{"compound": "amorphous ternary oxide containing gallium and zinc in a mole ratio of 1 to 1", "system": "Zn atom (neighbours O at 1.94, 1.97, 1.97 and 2.04 Å; nearest metal Zn at 2.97 Å; 2.79 Å from the defect) at interstitial H (charge 0; as H on metal; nearest metals Zn at 1.8 Å, Zn at 1.9 Å, Zn at 2.2 Å, Zn at 2.6 Å and Zn at 2.8 Å)", "method": "r2SCAN", "remark": "a learned potential made the glass; the structure isn't a minimum in HSE06; the isotropic part lacks core polarization; this form is never the stable one in HSE06", "A_iso(⁶⁷Zn) [MHz]": -6.4, "principal ⁶⁷Zn hyperfine coupling constant of smallest magnitude [MHz]": -5.6, "⁶⁷Zn hyperfine coupling Ayy (intermediate-magnitude principal value) [MHz]": -6.4, "largest-magnitude principal component of the zinc-67 hyperfine interaction [MHz]": -7.0}
{"compound": "amorphous In-Zn oxide (In:Zn = 1:3)", "system": "Zn atom (neighbours O at 1.95, 1.98 and 2.04 Å; nearest metal Zn at 2.81 Å; 1.84 Å from the defect) with the most spin in its sphere at an O vacancy (charge +1; the missing O was bonded to 2 In and 2 Zn; nearest metals Zn at 1.8 Å, In at 2.1 Å, Zn at 2.2 Å, In at 2.9 Å and Zn at 3.0 Å)", "method": "LAK on r2SCAN geometries", "remark": "not checked against measurements; a learned potential made the glass; it may ionize in a larger cell; the isotropic part lacks core polarization; this form is never the stable one in HSE06", "A_iso(⁶⁷Zn) [MHz]": 307, "principal ⁶⁷Zn hyperfine coupling constant of smallest magnitude [MHz]": 297, "⁶⁷Zn hyperfine coupling Ayy (intermediate-magnitude principal value) [MHz]": 298, "largest-magnitude principal component of the zinc-67 hyperfine interaction [MHz]": 325}